Calculated properties

RbCuNiF6 in C2/c by PBE+U -> heat of formation -2.3 eV atom⁻¹
ordered AlAs0.5Sb0.5 in P3m1 by PET-OMat-S (machine-learned potential) -> heat of formation -0.3 eV atom⁻¹
ordered Ta1.5Nb1.5Al2 in Amm2 by MACE-MPA-0 (machine-learned potential) -> heat of formation -0.2 eV atom⁻¹
CdSnO2 in P4mm by LDA -> heat of formation -1.1 eV atom⁻¹
FePd6Au in P4/mmm by PET-OMat-S (machine-learned potential) -> heat of formation -0.1 eV atom⁻¹
Ru2BSb in P2_1 by PBE -> heat of formation 0.2 eV atom⁻¹
AlGa3N2AsP in Cm by r2SCAN -> heat of formation -0.5 eV atom⁻¹
Pb2HfTiO6 in P4mm, P4mm before relaxation by LDA -> heat of formation -2.7 eV atom⁻¹
YAlB2N4 in R3m by vdW-DF-C09 (remark: doubtful: it includes the strain energy of another functional's geometry) -> heat of formation -1.0 eV atom⁻¹
Hf3Ta3Al2C4 in P3m1 by MACE-MPA-0 (machine-learned potential) -> heat of formation -0.7 eV atom⁻¹
Fe3CoPt4Mn4 in Pmm2 by PBE -> heat of formation -0.1 eV atom⁻¹
La2Pd2Pb in P4/mbm by PET-MAD-S 1.6 (machine-learned potential) -> heat of formation -0.9 eV atom⁻¹
ZrPdSi2 in Pmn2_1 by PET-OMat-S (machine-learned potential) -> heat of formation -0.6 eV atom⁻¹
ScIn2AlO6 in P-6m2 by MACE-MPA-0 (machine-learned potential) -> heat of formation -2.5 eV atom⁻¹
tungstenite (WS2) in P6_3/mmc by PET-MAD-S 1.6 (machine-learned potential) (remark: doubtful: it includes the strain energy of another functional's geometry) -> heat of formation -0.9 eV atom⁻¹ [expt.: formation enthalpy -259.4 kJ/mol (C7, 298.15 K)]
ordered Hf0.75Zr0.25O2 in Immm by MACE-MPA-0 (machine-learned potential) -> heat of formation -3.7 eV atom⁻¹
ordered PbS0.5Se0.5 in R-3m by MS2 (remark: doubtful: it includes the strain energy of another functional's geometry) -> heat of formation -0.5 eV atom⁻¹
ordered Hf0.5Zr0.5N in R3m by PBEsol -> heat of formation -1.6 eV atom⁻¹
Al3B3N4Sb2 in Cm by PET-OMAD-S (machine-learned potential) -> heat of formation -0.4 eV atom⁻¹
GdMoO4Br in P-1 by PBE+U -> heat of formation -2.6 eV atom⁻¹
Pb2SnI6 in P3m1 by LDA (remark: doubtful: it includes the strain energy of another functional's geometry) -> heat of formation -0.9 eV atom⁻¹
ScGe2InTe5 in P3m1 by LDA -> heat of formation -0.4 eV atom⁻¹
YTiO3 in P6_3/mmc by SevenNet-l3i5 (machine-learned potential) -> heat of formation -3.2 eV atom⁻¹
La2TiFeO6 in P4/mmm by PBEsol (remark: doubtful: it includes the strain energy of another functional's geometry) -> heat of formation -2.9 eV atom⁻¹